Simulation summary

## Si-O bond breaking by H2O, with assistance from H3PO4, in the water-solvated Si(OH)F2-OSiH3 cluster model of SiO2, with 3 extra explicit water molecules and 1 M etchant, via an associative route
PBE0-D3(BJ)/SMD//B3LYP-D4 results
remark: this method missed its lab check
free energy of activation ΔG_act (25 °C, max. rise from reactants or any prior minimum): 56.3 kJ/mol
log10 of the pseudo-first-order Eyring rate constant per bond in s⁻¹ at 25 °C and 1 mol/L etchant: 2.9

## free pair of neutral xenon and bismuth atoms, lowest-energy electronic solution found, vs. two non-interacting atoms
scalar-relativistic LDA results
remark: not checked against measurements; lacks spin-orbit coupling, which matters here
interaction energy at a separation of 3.25 Å: 0.122 eV
interaction energy at a separation of 3.5 Å: -0.015 eV
interaction energy at a separation of 3.75 Å: -0.062 eV
interaction energy at a separation of 4 Å: -0.069 eV

## bare TiN(100), surface Ti atom (bonded to 5 N, and to O of the adsorbate; 0.1 Å below the adsorbate-free surface's top heavy atom; one of 4 alike) beside intact adsorbed W(CO)6, coverage 0.86 per nm²
PBEsol ΔSCF on r2SCAN+rVV10 geometries results
remark: its lab check passed, but had no case like this
Ti 2p3/2 chemical shift referenced to the substrate's own Ti 2p3/2 line: 0.17 eV

## Al (Fm-3m), slip by 1/6[11-2] on (111), under 3% compressive strain along the plane's normal, counting the work against that constant stress
r²SCAN results
remark: not checked against measurements
unstable SFE with out-of-plane relaxation only: 266 mJ/m²
fractional slip displacement at the energy maximum, relaxed only along the plane normal: 0.6
maximum restoring stress, relaxation along the plane normal only: 4.24 GPa
generalized stacking fault energy (GSFE) at the end of the slip path, relaxed only normal to the fault plane: 180 mJ/m²

## Al at the Σ9 (221)[1-10] symmetric tilt grain boundary in fcc Cu, substituting for Cu, 5.21 solute atoms per nm²
r2SCAN + Landauer transport results
remark: this method missed its lab check on pure metals' clean boundaries; the solute hardly binds there; the solute's site lies off the boundary plane; may not be converged
solute-induced increase in specific grain boundary resistance: 0.065 fΩ m²
ASR (area-specific resistance): 0.315 fΩ m²
mean electron reflectivity: 26.4 %
ballistic Landauer conductance per unit area: 0.8386 ×10¹⁵ S/m²

## one F atom on free-standing pristine monolayer h-BN
RPBE-D3(0) on r2SCAN+rVV10 geometries results
remark: barely checked against measurements
binding energy Eb at the lowest-energy site (with respect to the isolated atom, positive for binding): 1.80 eV
energy relative to ½ F2 (at its deepest site): -0.82 eV

## H-covered Ru(10-15) surface (atomic H adlayer), surface cell area 1.35 nm²
r2SCAN+rVV10//rev-vdW-DF2 results
E_f per adsorbate at 17.7 nm⁻² (average, referenced to H2(g)): -0.60 eV
E_f per adsorbate at 20.7 nm⁻² (average, referenced to H2(g)): -0.54 eV
E_f per adsorbate at 23.6 nm⁻² (average, referenced to H2(g)): -0.48 eV

## alpha-quartz silica, Au_{Si} defect, charge +1, spin 1, about C1 symmetry, nucleus: Au with 4 O at 1.87 to 1.89 Å, part of the defect and with the most spin
DD-PBE0 on HSE06 geometries results
remark: transition-metal guests' couplings missed their lab check; the orbital term is left out, and may be large
isotropic hyperfine parameter a for ¹⁹⁷Au: -93.2 MHz
¹⁹⁷Au anisotropic hyperfine coupling b (A∥ = a + 2b): 3.03 MHz

## an O vacancy near the interface of amorphous SiO2 on amorphous InGaZnO4 (model 2), 1.8 Å into the amorphous SiO2 from interface 1, total charge 0, reaction: Si-Si + NH3 → Si-NH2 + H-Si
r²SCAN results
remark: one path at one site in one model; may include a change elsewhere in the stack; more than one step, with one saddle converged; not checked against measurements
forward energy barrier: 0.49 eV
barrier height for the reverse reaction: 2.62 eV

## substitutional Co on the Al site at the Σ3 (111)[1-10] symmetric tilt grain boundary of CsCl-type RhAl, 1 solute atom per 0.61 nm²
RPBE results
remark: not checked against measurements; the fracture surfaces are metastable
Rice-Wang ΔW_sep per solute, no solute migration to a better surface site after cleavage (< 0 embrittling): 0.36 eV

## a-InGaZnO4 model prepared by cooling at 270 K/ps, O atom (bonded to 2 In and 1 Zn at 1.88 to 2.10 Å), defect-free, melt-quenched sample 8
r²SCAN results
remark: such values missed their lab check; a learned potential made the glass
NQCC C_Q for ¹⁷O: 4.34 MHz
asymmetry ηQ of the quadrupole coupling tensor: 0.17

## SiH(NH2)2–NHSiH3 + HF/H3O⁺ reaction in water (Si–N cleavage, cluster model of H-rich nitride or polysilazane), 3 additional explicit water molecules, 1 M preassociated etchant, associative pathway
LC-ωPBE-D3(BJ)/SMD//B3LYP-D4 results
remark: this method missed its lab check
G_rel of the 3rd intermediate (adduct, T = 25 °C, zero at isolated reactants): -143.6 kJ/mol
Gibbs free energy of the fourth transition state (Si-N bond cleavage) relative to the separated reactants at 25 °C: -117.5 kJ/mol
product-complex free energy at 25 °C, referenced to the free reactants: -142.5 kJ/mol

## isolated Au atom on free-standing monolayer 1H-MoS2 stretched biaxially by 2%, with two closest-spaced S vacancies on opposite faces, adsorption site, 79-atom periodic sheet
HSE06+rVV10 on r2SCAN+rVV10 geometries results
E_HOMO vs. vacuum level on the side with the atom: -5.74 eV
E_LUMO vs. vacuum level on the side with the atom: -4.61 eV

## w-aluminum nitride, As_{Al} defect, defect charge -2, As in a relaxed off-site position, scattering by free carriers excluded, 1e20 defects per cm³, mean over crystal directions
PBEsol (partly with r2SCAN force constants) + T-matrix and Boltzmann transport results
remark: the same calculation in r2SCAN missed its lab check on dopants that give free carriers; the defect's scattering is probably a little low; from a small supercell, whose images affect the defect strongly
κL (300 K, defect IFC perturbation only): 97.6 W m-1 K-1

## subsurface interstitial C under the Si-terminated CoSi2(111) surface, 2.0 C atoms/nm², most stable site up to 2.58 Å deep
rev-vdW-DF2 results
wavenumber ν̃ of the lowest of three localised carbon vibrations in a static lattice: 314 cm^-1
C vibrational frequency (second highest of three modes, frozen lattice): 540 cm^-1
largest of the three carbon vibration frequencies in the rigid-lattice approximation: 806 cm^-1

## amorphous In-Ga-Zn oxide (In:Ga:Zn = 2:3:1), O atom (bonded to 3 Ga; 3.87 Å from the defect) at interstitial H (charge +1; as a hydroxyl; nearest metals Ga at 2.4 Å, Ga at 2.7 Å, In at 2.7 Å, Zn at 2.8 Å and Ga at 2.9 Å)
HSE06 on r2SCAN geometries results
remark: such values missed their lab check; a learned potential made the glass
NQCC C_Q for ¹⁷O: 5.21 MHz

## MgO (rock salt), (001) film at 0% biaxial strain, space group Fm-3m, pseudocubic axes a ≤ b, single domain at 0 K and fixed strain
LDA results
remark: not checked against measurements; r2SCAN+rVV10 misses the rise in permittivity seen in real (Be,Mg)O films
cross-plane relative permittivity εr from the D–E chord between ±1 MV/cm: 9.43
out-of-plane induced polarization at 1 MV/cm: 0.75 μC/cm²
out-of-plane Wst at 1 MV/cm: 0.37 J/cm³

## corundum (aluminum oxide), (Ga_{Al}–F_{O}) defect complex, charge -1, atom: F with 3 Al at 1.77 to 2.05 Å, 1 O at 2.21 Å and 1 Ga at 2.31 Å, part of the defect
r²SCAN results
ground-state Bader charge of F: -0.96 e

## SiH4 adsorbed on 4H-SiC(0001), with one OH on each top Si atom, coverage 1.02 per nm², intact
r2SCAN+rVV10 results
remark: an idealized termination
slab deformation energy: 0.00 eV
adsorbate contribution to the deformation energy: 0.00 eV
E_int between the deformed adsorbate and surface: -0.20 eV
nonlocal correlation contribution to the adsorption energy (dispersion): -0.13 eV
ΔZPE of adsorption: 0.04 eV
ω_max of the adsorbate (harmonic): 2243 cm^-1

## bare Mo(110), reaction Mo(cht)(CO)3 → Mo(cht)(CO)2* + CO* (Mo(cht)(CO)3 = tricarbonyl(cycloheptatriene)molybdenum) at a full inhibitor layer of acetylacetone (enol) (bound by Hacac → C5H7O2* + ½ H2; 3.3 per nm²), less one molecule per cell,, 1.54 nm² cell, gas at 10 Pa
transition-state theory on optB88-vdW//r2SCAN+rVV10 results
remark: not checked against measurements; a higher saddle may lie on the way; no saddle was found; the products lie above the transition state; with estimated vibrations
log10(r_fwd / s⁻¹) per site at 250 °C, reverse reaction neglected: 4.1

## 6-atom Au nucleus on a substrate-free MoS2 monolayer with one S vacancy for every 16 top S sites, no chemical reaction with the support
rev-vdW-DF2 results
remark: the same calculation in r2SCAN+rVV10 missed its lab check; only one of the forms has an atom in the vacancy; the flat form isn't level
energy of the heaped or upright form less the flat-lying form: -1.20 eV

## H-elimination step cyclo[C(CH)CHCHCHCH]* → cyclo[C(C)CHCHCHCH]* + H* on an Ir(211) slab
harmonic transition-state theory on RPBE//rev-vdW-DF2 results
log10 kf(200 °C) in s⁻¹: 10.8
log10 kf(300 °C) in s⁻¹: 11.2
log10 kf(400 °C) in s⁻¹: 11.5
log10(k_rev/s⁻¹) at 300 °C, per site at unit coverages: 5.8

## OH adsorbed on hydroxylated rutile SnO2(110), with 4.7 terminal OH and 4.7 bridging OH per nm², coverage 0.78 per nm², intact
rev-vdW-DF2//r2SCAN+rVV10 results
remark: not checked against measurements; depends on the slab's thickness; at best metastable, as a reacted form is lower in r2SCAN+rVV10
E_ads (negative for stable adsorption): -0.67 eV

## H2SO4-promoted Si–N hydrolysis of the silicon nitride model cluster Si(NH2)2F-NHSiH3 in water, 3 additional explicit water molecules, 1 M preassociated etchant, associative pathway
ωB97M-V/SMD//B3LYP-D4 results
remark: this method missed its lab check
electronic energy of adduct INT3 minus the sum of the electronic energies of the isolated reactants: -152.6 kJ/mol
electronic energy of the fourth saddle point (hydrogen transfer) measured from the separated-reactant limit: -146.7 kJ/mol
ΔE(INT4, adduct) vs. separated reactants: -147.2 kJ/mol
electronic energy of the fifth transition state relative to the separated reactants (2 H transfers): -131.7 kJ/mol
electronic energy of the fifth intermediate (adduct) relative to the separated reactants: -207.0 kJ/mol
electronic energy of the sixth transition state relative to the separated reactants (Si-O breaks): -123.8 kJ/mol

## the reaction AlHCl2* → AlCl2* + H* on Al-terminated Al3Ta(110)
harmonic transition-state theory on RPBE//rev-vdW-DF2 results
log10 kf(200 °C) in s⁻¹: 7.0
log10 kf(300 °C) in s⁻¹: 8.2
log10 kf(400 °C) in s⁻¹: 9.1
reactive sticking coefficient at 300 °C (log10): 0.0

## amorphous mixed oxide of indium, gallium and zinc in the atomic proportions 2:1:2, O atom (bonded to 3 In; 3.22 Å from the defect) at interstitial H (charge +1; as a hydroxyl; nearest metals Ga at 2.3 Å, Ga at 2.3 Å, Zn at 2.7 Å, In at 2.8 Å and Zn at 3.0 Å)
LAK on r2SCAN geometries results
remark: such values missed their lab check; a learned potential made the glass; the sign means little, as η is near 1
NQCC C_Q for ¹⁷O: 3.79 MHz

## amorphous hydrogenated silicon nitride (SiN:H) with 20 atomic percent hydrogen (simulation cell Si44N62H26), one CH4 molecule, at one cell's bottleneck, in a ring of 6 Si and 6 N atoms, centred 1.58 Å from the nearest atom of the undisturbed glass, closest contact H to H 1.75 Å, at the transition state
r2SCAN+rVV10 results
remark: the glass is a bond-switching model
net molecular charge (Bader): -0.07 e
r_max (longest bond in the molecule): 1.109 Å
maximum atomic displacement of the glass: 2.87 Å
glass strain energy: 1.85 eV
residual strain energy after gas removal: 0.22 eV

## wurtzite-type AlN with antimony substituted on 33.3% of the cation sites, zero stress, one Al32Sb16N48 special quasirandom structure (SQS)
r2SCAN+rVV10 results
remark: the gap is narrow, which makes responses unsure
mean Born effective charge of aluminum at right angles to the c axis: 2.80 e
Z*33(Al), mean, with axis 3 along c: 2.91 e
mean Born effective charge of antimony at right angles to the c axis: 3.28 e
Z*33(Sb), mean, with axis 3 along c: 3.71 e
mean Born effective charge of nitrogen at right angles to the c axis: -2.96 e
Z*33(N), mean, with axis 3 along c: -3.18 e

## hydroxylated monoclinic HfO2(-111) surface (2.3 terminal OH/nm², 2.3 bridging OH/nm²), surface Hf atom (bonded to 6 O, and to O of the adsorbate; 1.8 Å below the adsorbate-free surface's top heavy atom) beside intact adsorbed H2O2, adsorbed at an areal density of 0.76/nm²
r2SCAN+rVV10 results
length of the shortest hafnium–oxygen bond: 2.05 Å
longest Hf–O bond: 2.24 Å
d(Hf–O_ads): 2.30 Å

## the gas-phase dissociative ionization e⁻ + BMe(NMe3) → B(NMe3)⁺ + CH3 + 2 e⁻
ωB97M-V//ωB97X-D3(BJ) results
remark: not checked against measurements
0 K thermochemical threshold energy: 8.70 eV

## FSG (SiOF) with 7 at.% F (modeled as Si36F8O68), one Xe atom, min.-energy site, 1 cell, d(center–nearest atom) = 3.17 Å in pristine glass, min. contact d(Xe···O) = 3.35 Å
r2SCAN+rVV10 results
remark: not checked against measurements; the glass is a bond-switching model
gas insertion energy E_ins (w.r.t. the free gas, negative for binding): -0.28 eV
zero-point energy (ZPE) contribution to the energy of solution: 0.01 eV

## beta-silicon nitride (P63/m), (P_{Si}–C_{Si}) defect complex, charge +1, Cs symmetry, local vibrational mode: the 4th highest of 5, in a phonon gap
r²SCAN results
remark: its lab check passed, but had no case like this
ν_harm: 811 cm^-1